{"formula": "CsGeIBr2", "sg": "Amm2", "xc": "r2SCAN+rVV10", "net magnetic moment μ [Bohr magnetons per atom]": 0.00}
{"formula": "Lu4Ir2Sb3", "sg": "P-3m1", "xc": "DFT (r2SCAN)", "mean atomic volume [A^3/atom]": 25.3}